Computed values

Sr2CaCu2 (space group P4/mbm, no. 127), Y incorporated on the Ca sublattice, 1 out of 6 / WC / density of states within about 0.4 eV of the Fermi level 0.667 states/eV per atom
Rb2KOCl(100) (space group Cmcm, no. 63), 4.1 Å thick film / PBEsol / ionization potential 1.96 eV
Ba2MgUO6 (space group Fm-3m, no. 225), In incorporated on the Mg sublattice, 1 out of 4 / PBEsol / net spin moment of the cell 1 μB / largest spin moment on one atom 0.278 μB
Ag2ClBr (space group I-42d, no. 122), S incorporated on the Cl sublattice, 1 out of 8 / r²SCAN / lattice constant a 5.898 Å / lattice constant c 12.86 Å / mean distance from the doped site to its 4 nearest neighbours 2.383 Å / change in volume per atom -1.935 %
Pt3In2 (space group P63/mmc, no. 194), Na incorporated on the In sublattice (site 2 of 3), 1 out of 16 / MACE-MPA-0 (machine-learned potential) / substitution energy 1.09 eV
HfZrW2C4 (space group C2/m, no. 12), neutral Zr-on-W antisite, 32-atom cell, μ_i = μ_i(pure element) / r²SCAN / formation energy -1.92 eV
Zr4MoIn3 (space group P4/mmm, no. 123), neutral In vacancy (13-fold site), 32-atom cell, μ_i = μ_i(pure element) / r²SCAN / formation energy 1.71 eV
Cs4Li4Se3S (space group Cm, no. 8) / PET-MAD-S 1.6 (machine-learned potential) / highest zone-centre vibration of the computed cell 634.2 cm⁻¹
LaYCo2(010) (space group Amm2, no. 38), 8.0 Å thick film / optB86b-vdW / density of states within about 0.2 eV of the Fermi level 1.009 states/eV per atom
Sc3AuGa2(110) (space group P4/mmm, no. 123), 7.2 Å thick film / r²SCAN / mean distance to the nearest neighbour 2.856 Å / distance between the film's outermost nuclei 5.148 Å / shortest distance between two atoms 2.756 Å
Zr2Br5Cl (space group Amm2), Ti substituting for Zr, 1 in 8 / SevenNet-l3i5+D3(BJ) (machine-learned potential) / substitution energy 0.43 eV
Ca8As5P (space group I-4, no. 82), neutral As self-interstitial, calculated in a cell of 28 atoms / SCAN / density of states within about 0.4 eV of the Fermi level 0.232 states/eV per atom